Calculated properties

When an In atom (bonded to 6 O; 2.85 Å from the defect) at interstitial H (charge +1; as a hydroxyl; nearest metals Ga at 2.3 Å, In at 2.5 Å, In at 2.8 Å, In at 3.1 Å and Zn at 3.2 Å) in a-InGaZnO4 obtained at a quenching rate of 3 K ps⁻¹ is calculated with LAK on r²SCAN geometries (remark: such values missed their lab check, which had only other elements; a learned potential made the glass), the ¹¹⁵In quadrupolar coupling constant C_Q is 183 MHz.